Calculations on Ti3Ru2Fe (P4/mmm) with DFT (LDA) (remark: doubtful: the average over energy may be far from the value at the Fermi level itself, and can even change the other way) yield a density of states within about 0.4 eV of the Fermi level of 0.445 states/eV per atom.
Calculations on Mo2Ru3Ni (P3m1) with PET-OMat-S (machine-learned potential) yield a shear modulus (Hill average) of 99.74 GPa, a Young's modulus (Hill average) of 264.0 GPa, an elastic constant C11 of 369.9 GPa, an elastic constant C12 of 202.9 GPa, an elastic constant C13 of 166.1 GPa and an elastic constant C33 of 431.6 GPa.